{"formula": "zinc-blende GaSb", "case": "substitutional cadmium on the gallium site (Cd(Ga))", "xc": "the study of a defect (r2SCAN, against HSE06's band edges)", "defect's formation energy in mid-gap, under the growth that favours it [eV]": 0.23}
{"formula": "MgHgSi2As4", "sg": "I-4", "case": "Sc on Si's site", "xc": "the study of a defect (r2SCAN, against HSE06's band edges)", "defect's formation energy in mid-gap, under the growth that favours it [eV]": 1.86, "defect's formation energy in mid-gap on its cheapest site, under the growth that favours it [eV]": 1.81}
{"formula": "hawleyite (CdS)", "case": "interstitial carbon (C(i))", "xc": "the study of a defect (r2SCAN, against HSE06's band edges)", "defect's formation energy in mid-gap, under the growth that favours it [eV]": 4.65, "interstitial's formation energy in mid-gap, from its element [eV]": 4.65}
{"formula": "Sr2Hf3O8", "sg": "C2/m", "case": "interstitial P", "xc": "the study of a defect (r2SCAN, against HSE06's band edges)", "defect's formation energy in mid-gap, under the growth that favours it [eV]": 2.42, "interstitial's formation energy in mid-gap, from its element [eV]": 2.30}
{"formula": "orthorhombic In4As3P", "sg": "Pmm2", "case": "interstitial fluorine (F(i))", "xc": "the study of a defect (r2SCAN+rVV10, against HSE06's band edges)", "defect's formation energy in mid-gap, under the growth that favours it [eV]": 0.88, "interstitial's formation energy in mid-gap, from its element [eV]": -2.67}
{"formula": "monoclinic ZnCu2GeTeS3", "sg": "Cm", "case": "substitutional iridium on the copper site (Ir(Cu))", "xc": "the study of a defect (r2SCAN, against HSE06's band edges)", "defect's formation energy in mid-gap, under the growth that favours it [eV]": 3.22}
{"formula": "tetragonal Pb3O4", "sg": "P4_2/mbc", "case": "interstitial sodium (Na(i))", "xc": "the study of a defect (r2SCAN, against HSE06's band edges)", "defect's formation energy in mid-gap, under the growth that favours it [eV]": 1.07, "interstitial's formation energy in mid-gap, from its element [eV]": -1.49}
{"formula": "monoclinic SnK2Se2", "sg": "P2_1/c", "case": "substitutional lithium on the tin site (Li(Sn))", "xc": "the study of a defect (r2SCAN+rVV10, against HSE06's band edges, with one trapped carrier's self-interaction removed)", "defect's formation energy in mid-gap, under the growth that favours it [eV]": 0.66, "defect's formation energy in mid-gap on its cheapest site, under the growth that favours it [eV]": 0.66}
{"formula": "monoclinic Ta2SnO6", "sg": "C2/c", "case": "native oxygen interstitial (O(i))", "xc": "the study of a defect (r2SCAN, against HSE06's band edges)", "defect's formation energy in mid-gap, under the growth that favours it [eV]": 2.10, "interstitial's formation energy in mid-gap, from its element [eV]": -0.45, "defect's formation energy in mid-gap on its cheapest site, under the growth that favours it [eV]": 2.10}
{"formula": "triclinic Sb8Se9S3", "sg": "P-1", "case": "substitutional arsenic on the selenium site (As(Se))", "xc": "the study of a defect (r2SCAN+rVV10, against HSE06's band edges, with one trapped carrier's self-interaction removed)", "defect's formation energy in mid-gap, under the growth that favours it [eV]": 0.60}
{"formula": "Al8SbAs7", "sg": "F-43m", "case": "Ge on Sb's site", "xc": "the study of a defect (r2SCAN, against HSE06's band edges)", "defect's formation energy in mid-gap, under the growth that favours it [eV]": 0.23, "defect's formation energy in mid-gap on its cheapest site, under the growth that favours it [eV]": 0.23}
{"formula": "InAlN2", "sg": "Pna21", "case": "Be on In's site", "xc": "the study of a defect (r2SCAN, against HSE06's band edges, with one trapped carrier's self-interaction removed)", "defect's formation energy in mid-gap, under the growth that favours it [eV]": 2.52, "defect's formation energy in mid-gap on its cheapest site, under the growth that favours it [eV]": 2.52}
{"formula": "cubic Cd3MgS4", "sg": "P-43m", "case": "substitutional phosphorus on the sulfur site (P(S))", "xc": "the study of a defect (r2SCAN+rVV10, against HSE06's band edges, with one trapped carrier's self-interaction removed)", "defect's formation energy in mid-gap, under the growth that favours it [eV]": 1.42}
{"formula": "monoclinic CdCu2GeTeS3", "sg": "Cm", "case": "substitutional phosphorus on the sulfur site (P(S))", "xc": "the study of a defect (r2SCAN, against HSE06's band edges)", "defect's formation energy in mid-gap, under the growth that favours it [eV]": 0.91}
{"formula": "orthorhombic ZrBi2O5", "sg": "Pnma", "case": "interstitial copper (Cu(i))", "xc": "the study of a defect (r2SCAN, against HSE06's band edges)", "defect's formation energy in mid-gap, under the growth that favours it [eV]": 1.61, "interstitial's formation energy in mid-gap, from its element [eV]": 1.61}
{"formula": "rankinite (Ca3Si2O7)", "case": "substitutional thallium on the calcium site (Tl(Ca))", "xc": "the study of a defect (r2SCAN, against HSE06's band edges)", "defect's formation energy in mid-gap, under the growth that favours it [eV]": 0.32}
{"formula": "monoclinic GaAgTeS", "sg": "Cc", "case": "substitutional manganese on the gallium site (Mn(Ga))", "xc": "the study of a defect (r2SCAN+rVV10, against HSE06's band edges)", "defect's formation energy in mid-gap, under the growth that favours it [eV]": 0.46}
{"formula": "rhombohedral AlIn3O6", "sg": "R-3", "case": "interstitial sulfur (S(i))", "xc": "the study of a defect (r2SCAN, against HSE06's band edges)", "defect's formation energy in mid-gap, under the growth that favours it [eV]": 3.49, "interstitial's formation energy in mid-gap, from its element [eV]": 3.35}
{"formula": "cubic SnS2", "sg": "Fd-3m", "case": "substitutional cobalt on the tin site (Co(Sn))", "xc": "the study of a defect (r2SCAN, against HSE06's band edges)", "defect's formation energy in mid-gap, under the growth that favours it [eV]": 1.01}
{"formula": "MgHg2Te3", "sg": "Cc", "case": "interstitial O", "xc": "the study of a defect (r2SCAN+rVV10, against HSE06's band edges)", "defect's formation energy in mid-gap, under the growth that favours it [eV]": 2.53, "interstitial's formation energy in mid-gap, from its element [eV]": -1.55}
{"formula": "trigonal Cd5TeSe4", "sg": "P3m1", "case": "interstitial magnesium (Mg(i))", "xc": "the study of a defect (r2SCAN+rVV10, against HSE06's band edges)", "defect's formation energy in mid-gap, under the growth that favours it [eV]": 1.27, "interstitial's formation energy in mid-gap, from its element [eV]": -0.23}
{"formula": "stannite-type SnHgCu2Se4", "case": "interstitial lithium (Li(i))", "xc": "the study of a defect (r2SCAN, against HSE06's band edges)", "defect's formation energy in mid-gap, under the growth that favours it [eV]": 0.43, "interstitial's formation energy in mid-gap, from its element [eV]": -1.54}
{"formula": "orthorhombic Ga2BaSb2", "sg": "Pnma", "case": "interstitial nitrogen (N(i))", "xc": "the study of a defect (r2SCAN+rVV10, against HSE06's band edges)", "defect's formation energy in mid-gap, under the growth that favours it [eV]": 1.85, "interstitial's formation energy in mid-gap, from its element [eV]": 0.73}
{"formula": "orthorhombic Zn3HgTe4", "sg": "Pmn2_1", "case": "substitutional copper on the mercury site (Cu(Hg))", "xc": "the study of a defect (r2SCAN+rVV10, against HSE06's band edges, with one trapped carrier's self-interaction removed)", "defect's formation energy in mid-gap, under the growth that favours it [eV]": -0.05, "defect's formation energy in mid-gap on its cheapest site, under the growth that favours it [eV]": -0.05}
{"formula": "cubic Zn3CdS4", "sg": "P-43m", "case": "interstitial hydrogen (H(i))", "xc": "the study of a defect (r2SCAN, against HSE06's band edges)", "defect's formation energy in mid-gap, under the growth that favours it [eV]": 1.70}
{"formula": "tetragonal In2CuAsS2", "sg": "I-4m2", "case": "interstitial phosphorus (P(i))", "xc": "the study of a defect (r2SCAN, against HSE06's band edges)", "defect's formation energy in mid-gap, under the growth that favours it [eV]": 1.89, "interstitial's formation energy in mid-gap, from its element [eV]": 1.75}
{"formula": "Al2SbP", "sg": "I-42d", "case": "interstitial Cu", "xc": "the study of a defect (r2SCAN, against HSE06's band edges)", "defect's formation energy in mid-gap, under the growth that favours it [eV]": 1.27, "interstitial's formation energy in mid-gap, from its element [eV]": 1.18}
{"formula": "Cu3PSe2S2", "sg": "Pmn21", "case": "Ti on Cu's site", "xc": "the study of a defect (r2SCAN, against HSE06's band edges)", "defect's formation energy in mid-gap, under the growth that favours it [eV]": 2.66, "defect's formation energy in mid-gap on its cheapest site, under the growth that favours it [eV]": 2.66}
{"formula": "cubic Mg2Si", "sg": "Fm-3m", "case": "interstitial carbon (C(i))", "xc": "the study of a defect (r2SCAN, against HSE06's band edges)", "defect's formation energy in mid-gap, under the growth that favours it [eV]": 2.88, "interstitial's formation energy in mid-gap, from its element [eV]": 2.88}